| formula | system | theory | remark | result |
|---|---|---|---|---|
| H adatom on Mo(321) precovered with 1.2 C6H6 per nm² | A = 1.67 nm² | rev-vdW-DF2 | this method missed its lab check on clean surfaces; the clean surface's cell may differ in width | adsorption energy difference from the bare surface (positive if weaker) -0.04 eV |
| Si(110), with one H on each top Si atom | etch step (*Si)(*SiH)2Si• + BCl3(g) → (*Si)(*SiH)2SiCl + BCl2(g) (the dangling bond taking Cl from BCl3), 1.25 nm² cell | r2SCAN+rVV10 | its k-points omit Γ, so the gap may be too wide | E_HOMO − E_vac of the slab before reaction -5.07 eV; vacuum-aligned LUMO level of the starting slab -3.86 eV; highest occupied eigenvalue of the reacted slab, referenced to the vacuum level, with no gas-phase products present -5.47 eV |